Computed values

When C1 Si1 (P-6m2) (-2% axial strain in the [1-100] direction) is calculated with r2SCAN+rVV10, the total energy per atom referenced to zero strain is 8.667 meV/atom and the tension-positive uniaxial stress is -9.841 GPa. We ran PET-OMAD-S+D3(BJ) (machine-learned potential) on Ge3 O8 Ti1 (C2/m) ((010) biaxial strain, ε = -1%) and found that its total energy per atom referenced to zero strain is 2.231 meV/atom and its half-trace of the in-plane stress tensor (compression negative) is -3.853 GPa. We ran revTPSS on TaIrAl2 (I-4m2) (+1.2% uniaxial strain along [110]) (remark: doubtful: it includes the strain energy of another functional's geometry) and found that its total energy per atom referenced to zero strain is 1.727 meV/atom. When wurtzite GaN (+1% axial strain in the [1-100] direction) is calculated with GFN1-xTB (tight binding), the total energy per atom referenced to zero strain is 0.597 meV/atom and the tension-positive uniaxial stress is 1.466 GPa. When Al3NPAs (P3m1) (-0.75% uniaxial strain along [0001]) is calculated with MACE-MPA-0 (machine-learned potential), the total energy per atom referenced to zero strain is 0.540 meV/atom and the tension-positive uniaxial stress is -1.274 GPa. When L12 PtAu3 (Pm-3m) (+1% axial strain in the [111] direction) is calculated with MACE-MPA-0 (machine-learned potential), the total energy per atom referenced to zero strain is 0.659 meV/atom and the tension-positive uniaxial stress is 1.217 GPa. When Mo1 W1 (Cmmm) ((100) biaxial strain, ε = +1%) is calculated with PET-OMat-S (machine-learned potential), the total energy per atom referenced to zero strain is 5.031 meV/atom and the half-trace of the in-plane stress tensor (compression negative) is 4.980 GPa. We ran MACE-MPA-0 (machine-learned potential) on Fe3 Ga1 O6 (R3) (+1% biaxial strain parallel to (0001), zero out-of-plane strain) and found that its total energy per atom referenced to zero strain is 2.527 meV/atom and its half-trace of the in-plane stress tensor (compression negative) is 3.832 GPa. We ran r2SCAN+D3(BJ) on KLiTe (P4/nmm) (+3% biaxial strain in the (001) plane, other dimensions held) and found that its total energy per atom referenced to zero strain is 8.148 meV/atom and its half-trace of the in-plane stress tensor (compression negative) is 1.410 GPa. We ran DFT (PBEsol) on Si3 Sn1 (Fmm2) (+3% strain along [001], no Poisson relaxation) and found that its total energy per atom referenced to zero strain is 7.608 meV/atom and its tension-positive uniaxial stress is 3.310 GPa. We ran DFT (PBEsol) on As1 I1 Zn2 (R3m) (+2% biaxial strain parallel to (0001), zero out-of-plane strain) and found that its total energy per atom referenced to zero strain is 7.322 meV/atom and its half-trace of the in-plane stress tensor (compression negative) is 2.219 GPa. We ran r2SCAN+rVV10 on K2 Nb1 O6 Ta1 (P4/mmm) (+1.2% [100]/[001] shear strain) and found that its total energy per atom referenced to zero strain is 0.577 meV/atom and its shearing stress (τ) is 1.219 GPa. When C1 Hf1 N2 Ti2 (Imm2) (+1% axial strain in the [100] direction) is calculated with PET-MAD-S 1.6 (machine-learned potential), the total energy per atom referenced to zero strain is 1.169 meV/atom and the tension-positive uniaxial stress is 3.625 GPa. When AuI (P42/ncm) (+4.5% biaxial strain in the (001) plane) is calculated with PET-OMat-S+D3(BJ) (machine-learned potential), the total energy per atom referenced to zero strain is 5.882 meV/atom and the half-trace of the in-plane stress tensor (compression negative) is 0.587 GPa. When H2 K1 Na1 S2 (Pm) (-1.5% biaxial strain parallel to (001), zero out-of-plane strain) is calculated with DFT (r2SCAN), the total energy per atom referenced to zero strain is 1.245 meV/atom and the half-trace of the in-plane stress tensor (compression negative) is -0.696 GPa. We ran DFT (LDA) on S5 Se3 Sn4 (P3m1) ((0001) biaxial strain, ε = -4.5%) and found that its total energy per atom referenced to zero strain is 47.71 meV/atom and its half-trace of the in-plane stress tensor (compression negative) is -7.970 GPa.